Calculated properties

Calculations on a Si atom (in SiH3; bonded to 3 H, and to Si of the surface) of reacted Si2H6 (split into SiH3 (on Si) and SiH3 (on Ge)) on bare Si0.5Ge0.5(100), with buckled dimers (p(2×2)) (coverage 0.82 per nm²) with PBEsol ΔSCF on r²SCAN+rVV10 geometries (remark: its lab check passed, but had no case like this; one random arrangement of the alloy; other products may be lower) yield a core-level Si 2p3/2 binding energy (from the vacuum level of the adsorbate-free surface, calibrated to one measured line) of 104.77 eV and a core-level Si 2p3/2 binding-energy shift (relative to the substrate's own line) of 0.48 eV.
Calculations on a Si atom (bonded to 3 H and N; one of 2 alike) of intact adsorbed trisilylamine on bare (1̄11) surface of monoclinic HfO₂ (coverage 0.76 per nm²) with HSE06 ΔSCF on r²SCAN+rVV10 geometries (remark: its lab check passed, but had no case like this; at best metastable, as a reacted form is lower) yield a core-level Si 2p3/2 binding energy (from the vacuum level of the adsorbate-free surface, calibrated to one measured line) of 106.52 eV.